{"compound": "bixbyite In2O3", "system": "point defect Be_In, charge +1, spin 1, on the In site with 6 O at a mean 2.19 Å, about C1 symmetry, nucleus: In with 6 O at 2.14 to 2.32 Å, 2.14 Å from the atom with the most spin", "method": "DD-PBE0 on HSE06 geometries", "remark": "a lower, rearranged state exists; the isotropic part lacks core polarization", "isotropic part of the ¹¹⁵In hyperfine interaction [MHz]": -62.5, "¹¹⁵In anisotropic HF coupling A_aniso (A∥ = A_iso + 2A_aniso) [MHz]": -1.38}
{"compound": "zinc-blende InP", "space_group": "F-43m", "system": "Mg on In's site next to a vacancy of P, charge +1, spin 1/2, about C3v symmetry, nucleus: In with 4 P at 2.55 to 2.59 Å, 4.02 Å from the atom with the most spin, mean of 6 alike", "method": "HSE06", "remark": "this charge is never the stable one; the isotropic part lacks core polarization", "isotropic part of the ¹¹⁵In hyperfine interaction [MHz]": 42.3, "¹¹⁵In anisotropic HF coupling A_aniso (A∥ = A_iso + 2A_aniso) [MHz]": 2.50}